Simulation summary

Formula; Space group; Theory; Theoretical band gap [eV]
GaGe2O7Sc; C2, no. 5; r2SCAN+D3(BJ); 4.23